SCAN predicts that N substituting for O (site 2 of 3) in Li2FeAlO4 in Pmn21 (1 in 16) has a theoretical widest gap near the Fermi level of 1.313 eV and a theoretical gap between filled and empty levels of 1.313 eV.
DD-r²SCANH predicts that a neutral S antisite on the P site in KNa$_2$PO$_3$S in Cm (simulation box of 32 atoms) has a theoretical widest gap near the Fermi level of 4.227 eV, a theoretical gap between filled and empty levels of 4.227 eV, a net spin moment of the cell of 1 μB and a largest spin moment on one atom of 0.478 μB.
DFT (PBEsol) gives a neutral Te antisite on the Se site (site 4 of 8) in a sheet of ordered MoSe$_{1.6}$Te$_{0.4}$ (simulation box of 30 atoms) a theoretical widest gap near the Fermi level of 1.452 eV and a theoretical gap between filled and empty levels of 1.452 eV.
HSE06 hybrid DFT predicts that a neutral vacant N site (next to 3 Al and 1 In) in ordered In$_{0.5}$Al$_{0.5}$N in P3m1 (simulation box of 36 atoms) has a theoretical widest gap near the Fermi level of 2.480 eV and a theoretical gap between filled and empty levels of 0.000 eV. Experimentally, In0.5Al0.5N (alloy, wurtzite, P63mc) has an optical gap of 2.56 eV (film, sputtered on sapphire, degenerate n-type 10^20-10^21 cm-3, Burstein-Moss shifted).
r2SCAN meta-GGA gives a neutral Ba self-interstitial in cesium barium tin telluride (Cs$_2$BaSn$_2$Te$_4$) in C2/m (simulation box of 27 atoms) a theoretical widest gap near the Fermi level of 0.913 eV and a theoretical gap between filled and empty levels of 0.913 eV.
HSE06 hybrid DFT predicts that indium bismuth oxide (InBiO$_4$) in P2/c has a theoretical widest gap near the Fermi level of 1.351 eV and a theoretical gap between filled and empty levels of 1.138 eV.
r²SCAN+D4 gives Na2LaBiTe4 in P2/m a theoretical widest gap near the Fermi level of 1.601 eV and a theoretical gap between filled and empty levels of 1.601 eV.
mTASK gives BaO$_6$Br$_2$ in C2/c a theoretical widest gap near the Fermi level of 5.840 eV and a theoretical gap between filled and empty levels of 5.840 eV.
HISS predicts that As substituting for O in anatase (TiO$_2$) (1 in every 20 substituted) has a theoretical widest gap near the Fermi level of 2.073 eV, a theoretical gap between filled and empty levels of 2.073 eV, a net spin moment of the cell of 1 μB and a largest spin moment on one atom of 0.455 μB. Measurements on undoped TiO2 (anatase, I41/amd) find a band gap of 3.2 eV (bulk value).
HISS gives Cl substituting for O (next to 1 Cu and 2 Mo) in CuMoO$_4$-III (12.5% Cl doping) (remark: not the ground state; doubtful) a theoretical widest gap near the Fermi level of 1.594 eV.
DFT (PBEsol) predicts that Ba substituting for La in lanthanum oxide (LaO$_2$) in Immm (1 in every 10 substituted) has a theoretical widest gap near the Fermi level of 2.999 eV and a theoretical gap between filled and empty levels of 0.000 eV.
DSH predicts that a neutral S antisite on the Se site in Cd$_6$S$_2$Se$_3$Te in P31m (simulation box of 36 atoms) has a theoretical widest gap near the Fermi level of 2.237 eV and a theoretical gap between filled and empty levels of 2.237 eV.
PBE0-1/3 predicts that a neutral vacant Mg site in ordered Mg$_{0.25}$Cd$_{0.75}$S$_{0.5}$Se$_{0.5}$ in R3m (simulation box of 32 atoms) has a theoretical widest gap near the Fermi level of 1.785 eV, a theoretical gap between filled and empty levels of 0.920 eV, a net spin moment of the cell of 2 μB and a largest spin moment on one atom of 0.456 μB.
r²SCAN+rVV10 predicts that ordered Ge$_{0.2}$Si$_{0.8}$O$_2$ in F222 has a theoretical widest gap near the Fermi level of 5.895 eV and a theoretical gap between filled and empty levels of 5.895 eV.
HSE06 hybrid DFT gives a neutral vacant Ti site in a sheet of ordered Hf$_{0.5}$Ti$_{0.5}$S$_{0.5}$Se$_{1.5}$ (simulation box of 36 atoms) a theoretical widest gap near the Fermi level of 1.156 eV and a theoretical gap between filled and empty levels of 1.156 eV.
DFT-LDA gives a neutral vacant S site in YAlO$_2$S in P4mm (simulation box of 40 atoms) a theoretical widest gap near the Fermi level of 1.552 eV and a theoretical gap between filled and empty levels of 1.552 eV.